Calculated properties

- ScCo2Cd (space group C2/m): r2SCAN theoretical density 7.526 g/cm^3, average distance from each atom to its closest neighbor 2.705 Å, avg. distance from Cd to its 14 NNs 2.885 Å
- rhombohedral SrWO4 (strontium tungsten oxide) (space group R-3m): r2SCAN theoretical density 7.659 g/cm^3, average distance from each atom to its closest neighbor 2.054 Å, lattice parameter a 3.706 Å, unit-cell parameter c 18.34 Å, mean W-site bond distance (CN = 2) 1.859 Å; vs measured: SrWO4 (tetragonal, I41/a): density 6.372 g/cm³ (X-ray)
- rhombohedral Ge7S2Se2Te3 (space group R-3m): r2SCAN theoretical density 5.674 g/cm^3, average distance from each atom to its closest neighbor 2.825 Å, lattice parameter a 4.046 Å, unit-cell parameter c 68.96 Å, mean Ge-site bond distance (CN = 6) 2.857 Å
- rhombohedral Ti2B (space group R-3m): PBEsol theoretical density 4.266 g/cm^3, average distance from each atom to its closest neighbor 2.193 Å, lattice parameter a 3.175 Å, unit-cell parameter c 14.25 Å, mean Ti-site bond distance (CN = 3) 2.193 Å
- monoclinic AlFeO4 (space group P21/c): PBEsol (remark: not the ground state) theoretical density 4.558 g/cm^3, average distance from each atom to its closest neighbor 1.823 Å, lattice parameter a 5.210 Å, b lattice parameter 4.353 Å, unit-cell parameter c 5.202 Å, conventional-cell β 114.9 deg
- orthorhombic PtRhMo2 (space group Pmmm): r2SCAN theoretical density 13.72 g/cm^3, average distance from each atom to its closest neighbor 2.660 Å, lattice parameter a 2.714 Å, b lattice parameter 4.019 Å, unit-cell parameter c 5.436 Å, mean Pt-site bond distance (CN = 12) 2.777 Å
- tetragonal ordered Zn0.5Cd0.5Se (space group P4/mmm): r2SCAN theoretical density 6.613 g/cm^3, average distance from each atom to its closest neighbor 2.761 Å, lattice parameter a 3.905 Å, unit-cell parameter c 5.528 Å, mean Zn-site bond distance (CN = 6) 2.762 Å
- tetragonal SnTi2LaC (space group P4/mmm): r2SCAN theoretical density 5.979 g/cm^3, average distance from each atom to its closest neighbor 2.476 Å, lattice parameter a 4.447 Å, unit-cell parameter c 5.131 Å, mean Sn-site bond distance (CN = 12) 3.312 Å
- Al3BN2P2 (space group Cm): r2SCAN theoretical density 2.877 g/cm^3, average distance from each atom to its closest neighbor 1.864 Å, lattice parameter a 12.25 Å, b lattice parameter 3.324 Å, unit-cell parameter c 5.789 Å, conventional-cell β 117.1 deg
- MgIn2GeN4 (space group I-4): r2SCAN theoretical density 5.864 g/cm^3, average distance from each atom to its closest neighbor 1.975 Å, lattice parameter a 4.767 Å, unit-cell parameter c 9.537 Å, mean In-site bond distance (CN = 4) 2.165 Å
- tetragonal AgNi3Mn2 (space group P4/mmm): PBEsol theoretical density 8.895 g/cm^3, average distance from each atom to its closest neighbor 2.465 Å, lattice parameter a 2.910 Å, unit-cell parameter c 8.680 Å, mean Mn-site bond distance (CN = 12) 2.599 Å
- tetragonal In2GeF4 (space group I4/mmm): rVV10 theoretical density 5.003 g/cm^3, average distance from each atom to its closest neighbor 2.424 Å, lattice parameter a 3.969 Å, unit-cell parameter c 15.94 Å, mean Ge-site bond distance (CN = 8) 2.411 Å
- tetragonal InAsO4 (indium orthoarsenate) (space group I-4): HSE06 theoretical density 3.537 g/cm^3, average distance from each atom to its closest neighbor 1.744 Å, lattice parameter a 5.505 Å, mean In-site bond distance (CN = 4) 2.034 Å
- monoclinic RuOsP4 (space group P2/m): r2SCAN theoretical density 7.827 g/cm^3, average distance from each atom to its closest neighbor 2.274 Å, lattice parameter a 5.104 Å, b lattice parameter 2.923 Å, unit-cell parameter c 5.905 Å, conventional-cell β 90.05 deg
- monoclinic ordered PtAs0.5P1.5 (space group P21): r2SCAN theoretical density 9.512 g/cm^3, average distance from each atom to its closest neighbor 2.289 Å, lattice parameter a 5.797 Å, b lattice parameter 5.796 Å, unit-cell parameter c 5.799 Å, conventional-cell β 90.67 deg
- LaSF (space group P-6m2): r2SCAN theoretical density 5.298 g/cm^3, average distance from each atom to its closest neighbor 2.631 Å, lattice parameter a 4.133 Å, unit-cell parameter c 4.025 Å, shortest interatomic distance involving La 2.386 Å; vs measured: LaSF (tetragonal PbFCl type, P4/nmm): density 5.581 g/cm³ (X-ray density)
- HfZrSnS6 (space group R3): r²SCAN+D3(BJ) theoretical density 4.674 g/cm^3, average distance from each atom to its closest neighbor 2.554 Å, lattice parameter a 6.342 Å, unit-cell parameter c 17.77 Å, mean Zr-site bond distance (CN = 6) 2.574 Å
- tetragonal AgTa (space group P4/mmm): r2SCAN theoretical density 13.88 g/cm^3, average distance from each atom to its closest neighbor 2.825 Å, lattice parameter a 2.825 Å, unit-cell parameter c 4.331 Å, mean Ag-site bond distance (CN = 12) 2.906 Å
- CsNbOBrCl3 (space group P1): r2SCAN theoretical density 3.476 g/cm^3, average distance from each atom to its closest neighbor 2.382 Å, lattice parameter a 4.109 Å, b lattice parameter 6.792 Å, unit-cell parameter c 8.100 Å, average distance from the Nb site to the atoms in its nearest-neighbour shell 1.741 Å
- trigonal diindium trisulfide: r2SCAN theoretical density 4.583 g/cm^3, average distance from each atom to its closest neighbor 2.580 Å, lattice parameter a 3.815 Å, unit-cell parameter c 9.365 Å, mean In-site bond distance (CN = 7) 2.839 Å; vs measured: density 4.8 g/cm³ (γ, layered, stabilised with Sb), a = 3.8, c = 9.04 Å (γ, high-temperature modification)
- orthorhombic B4NP2As (space group Pmm2): r2SCAN theoretical density 3.788 g/cm^3, average distance from each atom to its closest neighbor 1.878 Å, lattice parameter a 3.110 Å, b lattice parameter 3.119 Å, unit-cell parameter c 8.772 Å, average distance from the B site to the atoms in its nearest-neighbour shell 1.889 Å
- hexagonal Pb2CGe (space group P63mc): r2SCAN theoretical density 8.281 g/cm^3, average distance from each atom to its closest neighbor 2.435 Å, lattice parameter a 4.085 Å, unit-cell parameter c 13.85 Å, average distance from the Pb site to the atoms in its nearest-neighbour shell 2.413 Å
- NiGe2 (space group I4/mcm): r2SCAN theoretical density 7.884 g/cm^3, average distance from each atom to its closest neighbor 2.527 Å, lattice parameter a 5.798 Å, unit-cell parameter c 5.112 Å, mean Ge-site bond distance (CN = 15) 2.906 Å
- hexagonal LuCaS2 (space group P63/mmc): r2SCAN theoretical density 5.500 g/cm^3, average distance from each atom to its closest neighbor 2.730 Å, lattice parameter a 3.846 Å, unit-cell parameter c 13.16 Å, mean Lu-site bond distance (CN = 6) 2.696 Å
- orthorhombic Mo5Nb (space group Cmmm): r2SCAN theoretical density 9.922 g/cm^3, average distance from each atom to its closest neighbor 2.737 Å, lattice parameter a 4.484 Å, b lattice parameter 9.518 Å, unit-cell parameter c 4.491 Å, mean Nb-site bond distance (CN = 8) 2.757 Å
- tetragonal TaZr3Si4Te4 (space group I4mm): r²SCAN+D3(BJ) theoretical density 6.785 g/cm^3, average distance from each atom to its closest neighbor 2.735 Å, lattice parameter a 5.130 Å, unit-cell parameter c 20.03 Å, avg. distance from Ta to its 8 NNs 2.803 Å, avg. distance from Zr to its 8 NNs 2.847 Å
- orthorhombic Zr2HfC (space group Cmmm): r2SCAN theoretical density 8.267 g/cm^3, average distance from each atom to its closest neighbor 2.270 Å, lattice parameter a 4.628 Å, b lattice parameter 9.824 Å, unit-cell parameter c 3.296 Å, mean Zr-site bond distance (CN = 2) 2.255 Å
- orthorhombic InZnScO4 (space group Imma): r2SCAN theoretical density 5.582 g/cm^3, average distance from each atom to its closest neighbor 2.054 Å, lattice parameter a 6.230 Å, b lattice parameter 6.253 Å, unit-cell parameter c 8.833 Å, mean In-site bond distance (CN = 6) 2.173 Å
- TiCuAl5 (space group P4/mmm): r2SCAN theoretical density 3.731 g/cm^3, average distance from each atom to its closest neighbor 2.559 Å, lattice parameter a 4.096 Å, unit-cell parameter c 6.535 Å, mean Cu-site bond distance (CN = 8) 2.468 Å
- CdPbTe2 (space group R3m): r2SCAN theoretical density 5.865 g/cm^3, average distance from each atom to its closest neighbor 2.935 Å, lattice parameter a 4.644 Å, unit-cell parameter c 52.29 Å, mean Pb-site bond distance (CN = 4) 3.163 Å
- trigonal SnAlTe3 (space group P-31m): r²SCAN+rVV10 theoretical density 5.440 g/cm^3, average distance from each atom to its closest neighbor 2.773 Å, lattice parameter a 7.135 Å, unit-cell parameter c 7.319 Å, mean Sn-site bond distance (CN = 4) 2.754 Å
- trigonal WHf2Se2Te4 (space group P3m1): r²SCAN+rVV10 theoretical density 8.290 g/cm^3, average distance from each atom to its closest neighbor 2.758 Å, lattice parameter a 3.750 Å, mean W-site bond distance (CN = 6) 2.758 Å